Computed values

According to DFT (r2SCAN), zinc-blende-type AlN alloyed with Lu at a cation fraction of 25% (σ = 0, single SQS configuration, Al₃₆Lu₁₂N₄₈) (remark: the same calculation in HSE06 missed its lab check) has a theoretical band-gap energy (counting any defect levels) of 3.37 eV. At the HSE06 on r2SCAN+rVV10 geometries level, Sc-substituted polar orthorhombic Hf₀.₅Zr₀.₅O₂ with Sc on 6.25% of cation sites and 1.56% of the O sites vacant to compensate it (Hf₁₅Zr₁₅Sc₂O₆₃ SQS supercell, one configuration, matched to the polar phase's (001) plane at +2% biaxial strain, own lowest-energy orientation) (remark: not checked against measurements) shows a theoretical band-gap energy (counting any defect levels) of 5.06 eV. According to HSE06 on r2SCAN+rVV10 geometries, Ruddlesden-Popper-type Sr₃Hf₂O₇ ((001) film at +2% biaxial strain, space group Cmc21) (remark: not checked against measurements) has a theoretical band-gap energy of 5.54 eV. According to DD-PBE0 on r2SCAN+rVV10 geometries, (La, Al) co-doped Ruddlesden-Popper Sr₄Ti₃O₁₀ (2 La on Sr sites and 2 Al on Ti sites per 2 formula units) (space group C2, fully optimized lattice, most stable atomic arrangement found) (remark: not checked against measurements) has a theoretical band-gap energy of 3.71 eV. According to DFT (LDA), Sr-substituted polar orthorhombic ZrO₂ with Sr on 3.12% of cation sites and 1.56% of the O sites vacant to compensate it (Zr₃₁SrO₆₃ SQS supercell, one configuration, matched to the polar phase's (111) plane at +3% biaxial strain, own lowest-energy orientation) (remark: not checked against measurements) has a theoretical band-gap energy (counting any defect levels) of 3.61 eV. According to hybrid DFT (HSE06), wurtzite GaN in which Zn replaces 4.17% of the cations and O replaces 4.17% of the anions (σ = 0, single SQS configuration, Ga₄₆Zn₂N₄₆O₂) (remark: this method missed its lab check) has a theoretical band-gap energy (counting any defect levels) of 3.09 eV. At the HSE06 on r2SCAN+rVV10 geometries level, Hf₀.₅Zr₀.₅O₂, polar orthorhombic phase (Pca21) (biaxially strained (+1%) (001) film, single Hf₁₆Zr₁₆O₆₄ SQS, coherent polarization reversal, O-crossing path through Pbcm (cation planes traversed)) shows a theoretical band-gap energy (at the transition state) of 5.60 eV. According to hybrid DFT (HSE06), wurtzite GaN with 16.7% Zn and 16.7% Ge on the cation sublattice (σ = 0, single SQS configuration, Ga₃₂Zn₈Ge₈N₄₈) (remark: this method missed its lab check) has a theoretical band-gap energy (counting any defect levels) of 2.18 eV. At the HSE06 on r2SCAN+rVV10 geometries level, La-substituted Al₀.₇₅Sc₀.₂₅N in the layered hexagonal phase, kept flat, with La at 12.5% cation-site occupancy (σ = 0, single SQS configuration, Al₃₀Sc₁₂La₆N₄₈) (remark: this method missed its lab check) shows a theoretical band-gap energy (counting any defect levels) of 2.66 eV. According to r2SCAN+rVV10, monolayer PtSe2 on a polar monolayer of CuInP2Se6 (√3×√3 on 1×1 cells, rotated by 30°, the polar layer strained to fit, the polar layer's dipole away from PtSe2, which lies on its side without the Cu) (remark: not checked against measurements) has a theoretical band-gap energy of 1.29 eV. According to DD-PBE0 on r2SCAN+rVV10 geometries, Ruddlesden-Popper-type Sr₅Ti₄O₁₃ ((001) film at -0.5% biaxial strain, space group Ccce) (remark: not checked against measurements) has a theoretical band-gap energy of 3.43 eV. At the HSE06 on r2SCAN+rVV10 geometries level, wurtzite GaN in which Zn replaces 2.08% of the cations and O replaces 2.08% of the anions (zero stress, single Ga₄₇ZnN₄₇O SQS, homogeneous polarization switching via the nonpolar h-BN-like phase) shows a theoretical band-gap energy (at the transition state) of 2.72 eV. At the DFT (LDA) level, Ruddlesden-Popper-type Ca₂HfO₄ ((001) epilayer with 0% biaxial strain, Pbca structure) (remark: not checked against measurements) shows a theoretical band-gap energy of 4.31 eV. At the HSE06 on r2SCAN+rVV10 geometries level, cation–anion codoped Pca2₁ ZrO₂ (Sc on 12.5% of cation sites, F on 6.25% of anion sites) (0 GPa, one Zr₂₈Sc₄O₆₀F₄ quasirandom supercell, spatially uniform +P to −P switching, tetragonal pathway) shows a theoretical band-gap energy (at the transition state) of 5.72 eV. At the DFT-PBEsol level, Ti-doped wurtzite Al₀.₆₇Sc₀.₃₃N with Ti on 6.25% of cation sites and charge-compensating vacancies on 2.08% of cation sites (σ = 0, single SQS configuration, Al₂₈Sc₁₆Ti₃N₄₈) (remark: the same calculation in HSE06 missed its lab check) shows a theoretical band-gap energy (counting any defect levels) of 2.23 eV. At the HSE06 on r2SCAN+rVV10 geometries level, wurtzite AlN with Lu on 16.7% of the cation sites ((0001) film at -2% biaxial strain, one quasi-random Al40Lu8N48 cell, lowest unconstrained path found for polarization reversal in 48 formula units) shows a theoretical band-gap energy (at the transition state) of 4.44 eV. According to HSE06 on r2SCAN+rVV10 geometries, perovskite SrTiO3 with 3 Ba for Sr in 4 formula units (lowest arrangement found, (111) film clamped to the lattice of SrRuO3, space group Pm) (remark: not checked against measurements; for one orientation of the dopants) has a theoretical band-gap energy of 3.60 eV. At the DFT (r2SCAN) level, scandium-doped HfO₂, monoclinic P21/c polymorph, 6.25% cation-site substitution, 1.56% of O sites vacant as compensation (Hf₃₀Sc₂O₆₃ SQS supercell, one configuration, matched to the polar phase's (001) plane at +2% biaxial strain, own lowest-energy orientation) (remark: not checked against measurements) shows a theoretical band-gap energy (counting any defect levels) of 4.11 eV. At the HSE06 on r2SCAN+rVV10 geometries level, Zn-substituted polar orthorhombic ZrO₂ with Zn on 3.12% of cation sites and 1.56% of the O sites vacant to compensate it (0 GPa, one Zr₃₁ZnO₆₃ quasirandom supercell, spatially uniform +P to −P switching, tetragonal pathway) shows a theoretical band-gap energy (at the transition state) of 5.32 eV. At the HSE06 on r2SCAN+rVV10 geometries level, antipolar o-HfO₂ (Pbca) containing 12.5% Al and 6.25% Ti on a cation basis plus compensating V_O on 3.12% of the O sublattice (σ = 0, single SQS configuration, Hf₂₆Al₄Ti₂O₆₂) (remark: not checked against measurements) shows a theoretical band-gap energy (counting any defect levels) of 4.39 eV. According to HSE06 on r2SCAN+rVV10 geometries, polar orthorhombic (Pca21) HfO2 with Sc on 3.12% of the cation sites and Nb on 3.12% of the cation sites (stress-free, one quasi-random Hf30ScNbO64 cell, uniform polarization reversal through the tetragonal structure) has a theoretical band-gap energy (at the transition state) of 4.92 eV. According to HSE06 on r2SCAN+rVV10 geometries, the nonpolar orthorhombic Pbcn polymorph of HfO₂ at an Ti cation fraction of 18.8% (σ = 0, single SQS configuration, Hf₂₆Ti₆O₆₄) (remark: not checked against measurements) has a theoretical band-gap energy (counting any defect levels) of 4.94 eV. According to HSE06 on r2SCAN+rVV10 geometries, antipolar orthorhombic (Pbca) HfO2 with Sn on 3.12% of the cation sites and uncompensated vacancies on 1.56% of the O sites (stress-free, one quasi-random Hf31SnO63 cell) (remark: not checked against measurements) has a theoretical band-gap energy (counting any defect levels) of 3.76 eV. According to HSE06 on r2SCAN+rVV10 geometries, polar orthorhombic (Pca21) ZrO2 with Gd on 12.5% of the cation sites, Si on 6.25% of the cation sites and compensating vacancies on 3.12% of the O sites (stress-free, one quasi-random Zr26Gd4Si2O62 cell) (remark: not checked against measurements; the polar phase is strongly distorted; 4f levels left out) has a theoretical band-gap energy (counting any defect levels) of 5.37 eV. According to HSE06 on r2SCAN+rVV10 geometries, HfSe₂ on ZrSe₂ (antiparallel heterobilayer, AbC BaC stacking) (stacking sequence read from the bottom up, capital letters denote anions, lattice-matched by strain) (remark: not checked against measurements) has a theoretical band-gap energy of 1.07 eV. At the HSE06 on r2SCAN+rVV10 geometries level, anatase TiO2 with 1 Si for Ti in 8 formula units ((101) film at -2% biaxial strain, space group Cm) (remark: not checked against measurements) shows a theoretical band-gap energy of 3.42 eV. At the HSE06 on r2SCAN+rVV10 geometries level, polar orthorhombic ZrO₂ containing Si on 6.25% of the cation sites in a planar arrangement, adjacent cation planes normal to the b axis being filled in turn (Zr₃₀Si₂O₆₄ cell at its equilibrium lattice parameters) (remark: not checked against measurements) shows a theoretical band-gap energy (counting any defect levels) of 5.42 eV. According to DFT (r2SCAN), wurtzite GaN alloyed with Sc at 41.7% of the cation sites ((0001) film, equibiaxial strain -3%, one SQS realization, cell contents Ga₂₈Sc₂₀N₄₈) (remark: the same calculation in HSE06 missed its lab check) has a theoretical band-gap energy (counting any defect levels) of 3.23 eV. According to HSE06 on r2SCAN+rVV10 geometries, ZrO₂, polar orthorhombic phase (Pca21) (lattice-matched to the polar phase's (001) plane under -2% biaxial strain, in its own preferred orientation by energy) (remark: not checked against measurements) has a theoretical band-gap energy of 5.41 eV. At the HSE06 on r2SCAN+rVV10 geometries level, polar orthorhombic (Pca21) ZrO2 with Y on 6.25% of the cation sites and compensating vacancies on 1.56% of the O sites (clamped to the polar phase's (001) plane at +2% biaxial strain, in its own lowest orientation, one quasi-random Zr30Y2O63 cell) (remark: not checked against measurements) shows a theoretical band-gap energy (counting any defect levels) of 4.88 eV. At the HSE06 on r2SCAN+rVV10 geometries level, zinc blende Al0.67Sc0.33N with Be on 18.8% of the cation sites and compensating vacancies on 6.25% of the N sites (stress-free, one quasi-random Al23Sc16Be9N45 cell) (remark: this method missed its lab check) shows a theoretical band-gap energy (counting any defect levels) of 2.82 eV. At the HSE06 on r2SCAN+rVV10 geometries level, a (111) superlattice of perovskite SrTiO3 and SrZrO3 (3 and 1 cation planes in turn, stress-free, space group P-1) (remark: not checked against measurements) shows a theoretical band-gap energy of 3.80 eV.